Calculated properties

[DFT-r2SCAN] GaN [P63mc], Fe on Ga's site at the I1 stacking fault on (0001), charge 0: QTAIM charge of Fe in the site adjacent to the fault plane = 1.54 e, d_min(Fe–X) at the site nearest the fault plane, X = any neighboring atom = 1.965 Å, Bader charge on Fe in the bulk-like region far from the fault = 1.54 e, distance between Fe and its closest neighboring atom, far from the fault = 1.966 Å, defect relaxation volume away from the fault, in the bulk-like region = 0.9 Å3
[r2SCAN+rVV10] Fe adatom on a free-standing 1T-TiS2 monolayer with a nearest-neighbour S divacancy across the layer, one vacancy in the top and one in the bottom face, where the atom settles on the sheet: net Bader charge of Fe = 0.71 e, Hirshfeld spin moment of Fe = 2.77 Bohr magnetons, net magnetic moment (spin) = 6 Bohr magnetons, shortest iron–sulfur distance = 2.16 Å, shortest iron–titanium distance = 2.59 Å
[DFT-r2SCAN] NiSi [Pnma], Fe migration by the vacancy mechanism, on Ni's site, paired with a vacancy of Ni, axes b < a < c: Bader charge on Fe at the saddle point = -0.48 e, local magnetic moment on Fe in the transition state = 0.0 Bohr magnetons, saddle-point relaxation volume = -1.5 Å3, shortest Fe–Si separation in the transition-state geometry = 2.22 Å, shortest Fe–Ni separation in the transition-state geometry = 2.63 Å
[r2SCAN+rVV10] one iron atom on an unsupported 1H-phase WS2 monolayer with one sulfur vacancy on the upper side, binding site reached from above the sheet: net Bader charge of Fe = 0.33 e, Hirshfeld spin moment of Fe = 2.67 Bohr magnetons, net magnetic moment (spin) = 2 Bohr magnetons, shortest iron–tungsten distance = 2.55 Å
[DFT-r2SCAN] Ag [Fm-3m], Fe on Ag's site at the intrinsic stacking fault on (111) (remark: an electronic state is unsure): QTAIM charge of Fe in the site adjacent to the fault plane = 0.50 e, d_min(Fe–X) at the site nearest the fault plane, X = any neighboring atom = 2.862 Å, Bader charge on Fe in the bulk-like region far from the fault = 0.50 e, distance between Fe and its closest neighboring atom, far from the fault = 2.859 Å, defect relaxation volume away from the fault, in the bulk-like region = -3.4 Å3
[DFT-r2SCAN] Au (gold) [Fm-3m], Fe_Au at the ISF on the (111) plane (remark: an electronic state is unsure): QTAIM charge of Fe in the site adjacent to the fault plane = 0.88 e, d_min(Fe–X) at the site nearest the fault plane, X = any neighboring atom = 2.854 Å, Bader charge on Fe in the bulk-like region far from the fault = 0.88 e, distance between Fe and its closest neighboring atom, far from the fault = 2.855 Å, defect relaxation volume away from the fault, in the bulk-like region = -3.5 Å3
[r2SCAN+rVV10] Fe (single atom) / free-standing pristine 1L 1H-MoTe2, where the atom settles on the sheet: net Bader charge of Fe = 0.35 e, Hirshfeld spin moment of Fe = 3.25 Bohr magnetons, net magnetic moment (spin) = 4 Bohr magnetons, shortest iron–tellurium distance = 2.58 Å
[r2SCAN+rVV10] one Fe atom on free-standing monolayer 1H-WSe2 with one W vacancy, where it lands from below: net Bader charge of Fe = 0.94 e, Hirshfeld spin moment of Fe = 3.18 Bohr magnetons, net magnetic moment (spin) = 2 Bohr magnetons, shortest iron–selenium distance = 2.55 Å